First-principles data

[r²SCAN molecular dynamics] HF-modified H-Si(110) (originally one H on each top Si, 2.4 HF/nm² added), recoil ejection of H from the surface, primary knock-on atom H, 0.70 Å deeper than the outermost atom, 1 H–Si bond to the slab, directed along the normal toward vacuum, 1.25 nm² cell, 0 K (remark: not checked against measurements): residual outward Ek of escaped H (est., E_recoil = 3.897 eV) = 0.11 eV, residual outward Ek of escaped H (est., E_recoil = 5.397 eV) = 1.67 eV